DFT results

Rb2MoSe4 [Pnma], compare: mixture
functional: GGA-PBEsol
volume in PBEsol: 32.13 Å³ per atom
formation energy in PBEsol: -0.781 eV per atom

Be4 K1 O7 Sb1 [P6₃mc], compare: mixture
functional: GGA-PBEsol
volume in PBEsol: 8.96 Å³ per atom
formation energy in PBEsol: -2.389 eV per atom